Calculated properties

crystal; method; remark; adatom–Cu bond length (shortest) at the lowest-barrier diffusion transition state [Å]; height h at the TS of the most favorable hop, above the top atom of the clean surface [Å]; QTAIM (Bader) charge at the saddle point of the lowest-barrier hop [e]; abs(ms) of the adatom from Hirshfeld partitioning, saddle point of the lowest-barrier hop [Bohr magnetons]
isolated Cu adatom on Cu(100) with 0.25 ML of Ru substituted into the surface layer; DFT (PBEsol); the added element's arrangement is assumed; 2.24; 1.69; 0.06; 0.00